Calculated properties

Formula & Symmetry & System & experiment & Theory & Remark & Result \\
\hline
SnPb$_4$STe$_4$ & Cm & (010)-oriented surface, 9.1 Å slab & - & PBEsol & - & ionization energy 4.69 eV \\
InKSbH & R3m & - & - & r2SCAN+D3(BJ) & doubtful & hole mass (harmonic mean over directions) 0.218 m_e \\
intermetallic Ag$_9$Cu & P4/m & (110)-oriented surface, 18.0 Å slab & - & HSE06 & doubtful: it includes the strain energy of another functional's geometry & surface energy 0.99 J/m2 \\
BaCuAlSi$_2$ (barium copper aluminum silicide) & I$\bar{4}$m2 & Si-site As ($\mathrm{As_{Si}}$), substitution level 1/10 & - & OFR2 & doubtful: it includes the strain energy of another functional's geometry & substitution energy -0.49 eV \\
alpha-SnS & Pnma & Ni substituting for Sn, 1 in 16 & - & r2SCAN & - & net spin moment of the cell 2 μB; largest spin moment on one atom 1.330 μB \\
Mg$_3$Nb$_6$O$_{11}$ (magnesium niobium oxide) & P$\bar{3}$m1 & Nb-site Ta ($\mathrm{Ta_{Nb}}$), substitution level 1/12 & - & HSE06 & - & computed widest gap near the Fermi level 1.192 eV; computed gap between filled and empty levels 1.192 eV \\
BiNiF$_6$ (bismuth nickel fluoride) & R$\bar{3}$ & - & - & PBEsol+DMFT & - & largest lasting moment of a d shell in the paramagnet 1.608 μB; largest instantaneous moment of a d shell 1.787 μB \\
Hf3AuN & Pm-3m & neutral Au vacancy, 40-atom cell & - & PBEsol & - & density of states within about 0.4 eV of the Fermi level 0.587 states/eV per atom \\
Ga$_2$MgS$_2$Se$_2$ & P1 & - & - & LDA & - & hole mass (harmonic mean over directions) 0.493 m_e \\
Rh8Pd & I4/mmm & - & - & r2SCAN & - & density of states within about 0.4 eV of the Fermi level 1.443 states/eV per atom \\
ZrTiSiGe & Pm & (010) surface, 9.2 Å film & - & PBEsol & - & surface energy 1.84 J/m2 \\
Nb$_2$LaRb$_2$O$_7$Cl & P4/mmm & O-site N ($\mathrm{N_{O}}$) (6-fold site), 7.14% N-doped & - & r2SCAN-L & doubtful: differences from other cells or methods may come from unequal k-meshes, smearings or other settings & largest spin moment on one atom 0.570 μB \\
Ba$_3$MoO$_6$ (barium molybdenum oxide) & R$\bar{3}$ & - & - & PET-MAD-S 1.6+D3(BJ) (machine-learned potential) & - & bulk modulus 93 GPa \\
zinc-blende BePo & - & - & - & HSE06 & - & computed widest gap near the Fermi level 2.235 eV; computed gap between filled and empty levels 2.235 eV \\
Ni$_3$Ag$_6$InSb (nickel silver indium antimonide) & Cm & - & - & HSE06 & - & computed band gap 0.00 eV \\
ordered Hf$_{0.4}$Zr$_{0.6}$Se$_2$ & C2/m & 2D sheet, number of layers: 1 & - & r2SCAN+D3(BJ) & - & electron affinity 5.08 eV \\
intermetallic La$_2$PtAuZn$_4$ & Amm2 & - & - & r2SCAN & - & density of states within about 0.4 eV of the Fermi level 0.540 states/eV per atom \\
In7GaP3As5 & P1 & neutral P-on-As antisite (site 4 of 5), 32-atom cell, from the pure elements & - & AM05 & doubtful: it includes the strain energy of another functional's geometry & formation energy 0.01 eV \\
intermetallic TiNi$_4$Al$_5$ & P4/mmm & - & - & PBEsol+DMFT & - & computed band gap 0.00 eV \\
Ti8Si2C3N3 & P-3m1 & Sn substituting for Si, 16.7% Sn & - & PBEsol & - & density of states within about 0.4 eV of the Fermi level 0.325 states/eV per atom \\
CrMoAsP$_3$ & Cm & - & - & PET-OMat-S (machine-learned potential) & - & shear modulus (Hill average) 94.51 GPa; Young's modulus (Hill average) 231.5 GPa; highest zone-centre vibration of the computed cell 412.5 cm⁻¹; energy of mixing from MoCrAs4 and MoCrP4 in the Cm structure 32.21 meV/atom; Poisson's ratio (Hill average) 0.225; longitudinal speed of sound in a polycrystal 6.632 km/s \\
intermetallic FeCo$_8$Ni$_3$ & P$\bar{3}$1m & (10$\bar{1}$0)-oriented surface, 3.7 Å slab & - & HSE06 & - & computed band gap 0.00 eV \\
Au$_3$In$_2$Sb (gold indium antimonide) & C2/m & neutral H at an interstitial site ($\mathrm{H_{i}}$), supercell size: 36 atoms, reference: pure elements & - & HSE06 & doubtful: it includes the strain energy of another functional's geometry & formation energy 0.89 eV \\
TaAu & - & (101) film, about 8 Å thick ({221} on the underlying cubic axes) & - & PBEsol & - & density of states within about 0.2 eV of the Fermi level 0.652 states/eV per atom \\
SrMn$_2$Si$_2$ (strontium manganese silicide) & Fmmm & - & - & HSE03 & - & net magnetic moment 1.63 μB/atom \\
intermetallic ZrRhAl$_2$ & P4/mmm & - & - & HSE06 & - & density of states within about 0.4 eV of the Fermi level 0.437 states/eV per atom \\
chalcopyrite ZnSiAs$_2$ & - & Zn-site Cd ($\mathrm{Cd_{Zn}}$), substitution level 1/8 & undoped ZnSiAs2 (chalcopyrite, I-42d): band gap 1.7 eV (298 K) & RS-DDH & - & computed widest gap near the Fermi level 1.561 eV; computed gap between filled and empty levels 1.561 eV \\
Y2ZrO5 & C2/c & neutral O vacancy (site 3 of 3), 32-atom cell & - & optPBE-vdW & - & computed widest gap near the Fermi level 2.990 eV; computed gap between filled and empty levels 1.323 eV \\
InAl$_5$As$_6$ (indium aluminum arsenide) & R3 & neutral As monovacancy ($\mathrm{V_{As}}$) (site 3 of 4), supercell of 24 atoms & - & r2SCAN & - & mean outward shift of the defect site's first shell of neighbours -0.207 Å; largest shift of a host atom 0.269 Å \\
Fe$_3$N$_2$ (iron nitride) & Pnma & (001)-oriented surface, 22.0 Å slab & - & r2SCAN & - & work function 4.54 eV \\
hcp Ru & P6$_3$/mmc & (10$\bar{1}$1)-oriented surface, 10.2 Å slab & - & r2SCAN & - & mean distance to the nearest neighbour 2.578 Å; distance between the film's outermost nuclei 8.343 Å; shortest distance between two atoms 2.521 Å \\
In$_2$SrGe$_2$O$_8$ & P$\bar{3}$ & - & - & HSE06 & - & computed band gap 3.97 eV \\